Calculated properties

## wurtzite ZnO (space group P63mc), N on O's site next to interstitial H, net spin 1 μB at charge +1 and 0 μB at charge 0, in a metastable form at charge 0
HISS + one-dimensional multiphonon theory with HSE06 coupling results
remark: the carrier changes its orbital on the way; one vibration describes it poorly; from an extrapolated curve; near or past the s-wave limit, so it only shows fast capture; such values missed their lab check badly, and real capture can be far faster
direct MPE hole capture cross section at 300 K (initial charge 0): 1.6e-13 cm²

## α-Al2O3, point defect Al_i, μ_tot(q = -1) = 0 μB, μ_tot(q = -2) = 1 μB, q = -1 in a metastable atomic configuration
DD-r2SCAN + one-dimensional multiphonon theory with HSE06 coupling results
remark: a lower electronic state was found; from an extrapolated curve; other routes probably dominate; such values missed their lab check badly, and real capture can be far faster
direct NMP electron capture cross section, 300 K, charge state -1: 9.6e-21 cm²

## periclase (MgO), point defect Li_Mg, M_tot = 1 μ_B at q = 0, M_tot = 0 μ_B at q = -1
HSE06 + one-dimensional multiphonon theory results
remark: from an extrapolated curve; near or past the s-wave limit, so it only shows fast capture; such values missed their lab check badly, and real capture can be far faster
direct MPE hole capture cross section at 300 K (initial charge -1): 9.9e-14 cm²
direct MPE hole capture cross section at 150 K (initial charge -1): 1.8e-13 cm²
direct MPE hole capture cross section at 450 K (initial charge -1): 7.9e-14 cm²
hole trapping coefficient at 300 K via direct multiphonon emission, trap charge state -1 prior to capture: 7.7e-07 cm³/s
thermal activation energy of σp near 300 K, hole capture by the defect in charge state -1: -0.02 eV

## diamond cubic Si (space group Fd-3m), (Bi_Si + Si_i) complex, μ_tot(q = +2) = 1 μB, μ_tot(q = +1) = 0 μB, q = +1 in a metastable atomic configuration
r2SCAN + one-dimensional multiphonon theory with HSE06 coupling results
remark: one charge is never the lowest (negative U); it has rearranged away from the named sites; the pair isn't bound at some charges; such values missed their lab check badly, and real capture can be far faster
direct MPE hole capture cross section at 300 K (initial charge +1): 7.2e-17 cm²

## 4H-SiC, (B_Si + Mg_Si) complex, kk configuration on Si sites, total magnetic moment 2 μ_B for q = -1 and 1 μ_B for q = -2
HSE06 + one-dimensional multiphonon theory results
remark: the spin is unsure; from an extrapolated curve; other routes probably dominate; such values missed their lab check badly, and real capture can be far faster
direct MPE hole capture cross section at 300 K (initial charge -2): 1.6e-15 cm²
direct MPE hole capture cross section at 150 K (initial charge -2): 2.5e-15 cm²
direct MPE hole capture cross section at 450 K (initial charge -2): 1.7e-15 cm²
hole trapping coefficient at 300 K via direct multiphonon emission, trap charge state -2 prior to capture: 1.5e-08 cm³/s
thermal activation energy of σp near 300 K, hole capture by the defect in charge state -2: 0.00 eV

## wurtzite AlN (space group P63mc), O on N's site, net spin 1 μB at charge 0 and 0 μB at charge -1
HSE06 + one-dimensional multiphonon theory results
remark: one charge is never the lowest (negative U); one vibration describes it poorly; such values missed their lab check badly, and real capture can be far faster
direct NMP electron capture cross section, 300 K, charge state 0: 1.9e-16 cm²
direct NMP electron capture cross section, 150 K, charge state 0: 3.7e-18 cm²
direct NMP electron capture cross section, 450 K, charge state 0: 9.6e-16 cm²
direct multiphonon electron capture coefficient at 300 K for the defect in charge state 0: 4.1e-09 cm³/s
Eσ for electron capture near 300 K, initial charge state q = 0: 0.12 eV

## bixbyite In2O3 (space group Ia-3), point defect N_O, M_tot = 2 μ_B at q = +3, M_tot = 1 μ_B at q = +2
HSE06 + one-dimensional multiphonon theory results
remark: from an extrapolated curve; such values missed their lab check badly, and real capture can be far faster
direct NMP electron capture cross section, 300 K, charge state +3: 1.5e-14 cm²
direct NMP electron capture cross section, 150 K, charge state +3: 3.8e-14 cm²
direct NMP electron capture cross section, 450 K, charge state +3: 8.7e-15 cm²
direct multiphonon electron capture coefficient at 300 K for the defect in charge state +3: 3.8e-07 cm³/s
Eσ for electron capture near 300 K, initial charge state q = +3: -0.04 eV

## 2H-WSe2 (space group P63/mmc), point defect V_W, μ_tot(q = 0) = 2 μB, μ_tot(q = -1) = 3 μB, q = 0 in a metastable atomic configuration
HSE06 + one-dimensional multiphonon theory results
remark: the spin is unsure; the carrier changes its orbital on the way; from an extrapolated curve; other routes probably dominate; such values missed their lab check badly, and real capture can be far faster
direct MPE hole capture cross section at 300 K (initial charge -1): 1.9e-20 cm²
direct MPE hole capture cross section at 150 K (initial charge -1): 1.5e-23 cm²
direct MPE hole capture cross section at 450 K (initial charge -1): 1e-18 cm²
hole trapping coefficient at 300 K via direct multiphonon emission, trap charge state -1 prior to capture: 2.5e-13 cm³/s
thermal activation energy of σp near 300 K, hole capture by the defect in charge state -1: 0.27 eV